{"compound": "Ru(0001), with a quarter layer of O in hcp hollows (2×2)", "system": "intact adsorbed aniline, coverage 0.99 per nm²", "method": "r²SCAN on r²SCAN+rVV10 geometries", "work function with the adsorbate [eV]": 4.34}